Computed values

Calculations on a Mo-for-Mg substitution (11-fold site) in β′-Mg9Si5 (1 in 18) with MS-PBEl yield a N(E) within ~0.4 eV of EF of 0.254 states/eV per atom.
Calculations on a Rh-for-Zr substitution in rock-salt zirconium carbide (1 in 16) with DFT-HSE06 yield an energy of substitution of 4.59 eV.
Calculations on orthorhombic NbPd2 (#69) with DFT-HSE06 yield a volume per atom of 15.8 Å^3/atom.
With DFT-HSE06, we obtain for the tetragonal VMo4Ir5 (110) surface (#123) (5.8 Å film) a vacuum work function of 4.71 eV.
With HSE12, we obtain for the hexagonal Zr2NiAsP (11-20) surface (#194) (5.7 Å film) a calculated electronic band gap of 0.00 eV.
Calculations on the monoclinic NiCu4Al2 (010) surface (#8) (3.6 Å film) with DFT-HSE06 yield a vacuum work function of 4.36 eV.
With MS-B86bl, we obtain for a Zr-for-vanadium substitution in cubic VPd3 (#221) (1 in 8) (remark: not the ground state; doubtful: it includes the strain energy of another functional's geometry) an energy of substitution of -2.31 eV.
Calculations on a neutral In-on-Ag antisite (site 3 of 8) in AuAg8In3 (P3m1) (48-atom cell, from the pure elements) with r²SCAN+D3(BJ) yield a defect formation energy of -0.34 eV.
Calculations on La2Cu5PdAl (Cm) with DFT-r2SCAN yield a N(E) within ~0.4 eV of EF of 0.546 states/eV per atom.
Calculations on V2Cu5Ni (P-4m2) with SevenNet-l3i5 (machine-learned potential) (remark: doubtful: the cell and its end members may not have kept one structure) yield a VNi3–VCu3 mixing energy (I4/mmm endmembers as reference) of 13.46 meV atom⁻¹.
With DFT-r2SCAN, we obtain for a Rh-for-Ir substitution (next to 6 Al, 4 Ir, 2 Ru and 2 Ti) in orthorhombic Ti2Ru3Ir3Al4 (#44) (1 in 6) a N(E) within ~0.4 eV of EF of 0.253 states/eV per atom.
Calculations on the (110) surface of NbPdSi (Pnma) (9.7 Å film) with DFT-PBEsol yield a specific surface energy of 2.51 J/m^2.
With DFT-PBEsol, we obtain for the tetragonal V2Pt3Zn (110) surface (#123) (3.8 Å film) a vacuum work function of 4.89 eV.
With DFT-PBEsol, we obtain for a Ta-for-Zn substitution in tetragonal CZTS (#82) (1 in 5) an energy of substitution of 1.39 eV.
With DFT-r2SCAN, we obtain for a neutral Nb-site vacancy (site 4 of 5) in tetragonal Nb14WFe (#123) (32-atom cell, from the pure elements) a defect formation energy of 2.49 eV.
Calculations on L11 PdAg with DFT-HSE06 yield a N(E) within ~0.4 eV of EF of 0.319 states/eV per atom.
With HSE06+D3(BJ), we obtain for As substituting for Se (site 1 of 2) in Ga2SeS (Pmn21) (1 in 8) (remark: doubtful: it includes the strain energy of another functional's geometry) an energy of substitution of 1.96 eV.
Calculations on the monoclinic RuFeP4 (110) surface (#10) (12.2 Å film) with DFT-r2SCAN yield a specific surface energy of 1.63 J/m^2.
With DFT-HSE06, we obtain for the tetragonal SrAg2SbAs (100) surface (#129) (9.2 Å film) a vacuum work function of 4.42 eV.
With DFT-r2SCAN, we obtain for tetragonal SrMgPd2Ga (#119) a unit-cell parameter a of 4.253 Å and a unit cell dimension c of 11.54 Å.
With DFT-PBEsol, we obtain for the rutile iridium oxide (100) surface (4.5 Å film) a vacuum work function of 6.00 eV.
With DFT-HSE06, we obtain for a neutral N-site vacancy in trigonal Hf6N2O (#162) (27-atom cell) a N(E) within ~0.4 eV of EF of 0.407 states/eV per atom.
Calculations on MgLa2FeO6 (R-3) with DFT-PBEsol yield a N(E) within ~0.4 eV of EF of 0.362 states/eV per atom, a spin polarization near the Fermi level of -99.87 % and a maximum spin magnetic moment on a single atom of 1.609 Bohr magnetons.
With DFT-HSE06, we obtain for tetragonal Mn2GeS4 (#141) (remark: doubtful: the run may have ended in a false, metastable or unconverged electronic or spin state) a maximum spin magnetic moment on a single atom of 2.880 Bohr magnetons. When Mn2GeS4 (orthorhombic, Pnma) is measured, the ordered moment is 4.7 μB (for Mn, 4.2 K).